| Compound | Space group | System | experiment | Functional | Remark | Result |
|---|---|---|---|---|---|---|
| CaSnO3 (calcium metastannate) | C2/m, monoclinic | - | CaSnO3 (perovskite, Pnma): optical gap = 4.44 eV | HSE06 | - | theoretical E_gap 4.01 eV |
| Zr2VB4 | Immm | - | - | PBEsol+DMFT | - | highest long-lived on-site d-electron moment in the paramagnetic (PM) phase 0.143 μB; max. instantaneous d moment 1.791 μB; ratio of the quasiparticle effective mass to the band mass 1.069 |
| chalcopyrite cadmium silicon diarsenide | - | under +4.5% shear between [110] and [001] | - | HSE06 | - | lowest zone-center optical phonon frequency (negative if imaginary) 52.21 cm^-1 |
| TiAg2 | P6/mmm | - | - | r2SCAN | - | elastic tensor component C13 54.71 GPa; elastic tensor component C33 260.1 GPa; elastic tensor component C44 19.75 GPa; Poisson's ratio from the Hill-averaged bulk and shear moduli 0.354; v_L (polycrystal) 4.502 km/s; aggregate shear-wave velocity V_S 2.142 km/s |
| TiAl3-type NbGa3 | - | uniaxially strained by +0.8% along [001] | unstrained NbGa3 (I4/mmm): a = 3.803 Å | r2SCAN | - | unit-cell parameter a 3.787 Å; cell parameter along the c axis 8.791 Å; ρ_calc 7.958 g/cm³; average distance from each atom to its closest neighbor 2.678 Å; shortest Ga–neighbor distance in the first coordination shell 2.678 Å; d_max from Ga to its first coordination shell 2.901 Å |
| TaMo2W3 | P4/mmm, tetragonal | - | - | PBEsol | - | bulk modulus B_0 289 GPa |
| SrMnCoAs2 | F222 | - | - | HSE06 | - | theoretical E_gap 0.00 eV |
| Ga2Al2PN3 | Pmm2 | - | - | HSE06 | - | theoretical E_gap 0.56 eV |
| Al7N3Sb4 | R3, rhombohedral | - | - | r2SCAN | - | E_form -0.44 eV per atom |
| VSbO5 | P4/nmm, tetragonal | - | - | BEEF-vdW | - | harmonic mean of the directional hole effective masses 2.086 mₑ |
| LuAgSeTe | R-3m, rhombohedral | - | - | HSE06 | - | CBM effective mass 0.46 mₑ |
| YSc2Ga3N6 | P-3m1, trigonal | - | - | WC | doubtful: it includes the strain energy of another functional's geometry | E_form -1.25 eV per atom |